According to r2SCAN+rVV10, the reaction TaCl5 → TaCl4* + Cl* at a full inhibitor layer of aniline (bound by aniline → C6H6N* + ½ H2; 2.6 per nm²) on bare Mo(110) (1.54 nm² cell) (remark: an unconfirmed saddle; the inhibitors move aside, over an unknown barrier) has a Bader partial charge on the reacting Mo atom in the transition-state structure of 0.34 e, a Bader partial charge on the reacting Ta atom in the transition-state structure of 2.40 e and a Bader partial charge on the reacting Cl atom in the transition-state structure of -0.63 e.
According to r2SCAN+rVV10, the reaction Mo(NMe2)4 → Mo(NMe2)3* + NMe2* (Mo(NMe2)4 = tetrakis(dimethylamido)molybdenum) at a full inhibitor layer of aniline (bound by aniline → C6H6N* + ½ H2; 2.0 per nm²), less one molecule per cell, on bare (110) face of tungsten (in-plane cell area 1.48 nm²) has a Bader partial charge on the reacting Mo atom in the transition-state structure of 1.12 e and a Bader partial charge on the reacting N atom in the transition-state structure of -1.15 e.
At the r2SCAN+rVV10 level, the reaction O-H* + MoO2Cl2 → O-MoO2Cl* + HCl at a full inhibitor layer of tris(dimethylamino)(methyl)silane (bound by SiMe(NMe2)3 + H* → SiC5H15N2* + C2H7N; 1.4 per nm²) on amorphous SiO2 with 4.1 OH per nm² (1.45 nm² cell) (remark: one patch of a glass that a learned potential made; the slab has a lower form) shows a Bader partial charge on the reacting Mo atom in the transition-state structure of 2.54 e and a Bader partial charge on the reacting Cl atom in the transition-state structure of -0.63 e.